First-principles data

GGA-PBEsol gives Au$_{3}$Ga (space group #146) a ΔH$_{f}$ of -0.1 eV/atom. GGA-PBEsol gives K$_{5}$CuSb$_{2}$ (space group #166) a ΔH$_{f}$ of -0.4 eV/atom. PET-MAD-S 1.6 (machine-learned potential) predicts that In2GaSb3 (space group C2/m) (C2/m order) has a ΔH$_{f}$ of 0.0 eV/atom. r2SCAN meta-GGA gives ZrIrCo$_{4}$ (space group #216) a ΔH$_{f}$ of -0.3 eV/atom. PET-OMat-S (machine-learned potential) gives RhCuAl$_{3}$ (space group #107) a ΔH$_{f}$ of -0.5 eV/atom. RPA@r²SCAN predicts that Sn$_{2}$SSe (space group #115) has a ΔH$_{f}$ of -0.1 eV/atom. r2SCAN meta-GGA predicts that Mg$_{2}$Cd$_{2}$S$_{3}$Se (space group #160) has a ΔH$_{f}$ of -1.2 eV/atom. r2SCAN meta-GGA predicts that tetragonal scheelite bismuth orthovanadate has a ΔH$_{f}$ of -2.2 eV/atom.